Simulation summary

Task: estimate the HSE06 result for AgAuHgSiTe4 [I-4] (remark: doubtful: it includes the strain energy of another functional's geometry).
Answer: ΔE_mix vs. I-42m Ag2HgSiTe4 and I-42m Au2HgSiTe4 1.005 meV per atom